Simulation summary

## zircon (ZrSiO4), interstitial fluorine atom, in the lowest-energy configuration along its migration path
r2SCAN results
remark: a rival form or path lies close; not checked against measurements
lowest principal value of the elastic dipole (positive if it expands the crystal) (charge +1, Fermi level at the valence band top): 3.9 eV
middle principal value of the elastic dipole (positive if it expands the crystal) (charge +1, Fermi level at the valence band top): 14.8 eV
highest principal value of the elastic dipole (positive if it expands the crystal) (charge +1, Fermi level at the valence band top): 18.1 eV

## hexagonal lanthanum(III) oxide (P-3m1), zirconium replacing lanthanum neighboring aluminum replacing lanthanum, ground-state configuration in each charge state
r2SCAN results
remark: not checked against measurements
lowest principal value of the elastic dipole (positive if it expands the crystal) (charge -1, Fermi level at the valence band top): -14.2 eV
middle principal value of the elastic dipole (positive if it expands the crystal) (charge -1, Fermi level at the valence band top): -8.2 eV
highest principal value of the elastic dipole (positive if it expands the crystal) (charge -1, Fermi level at the valence band top): -2.3 eV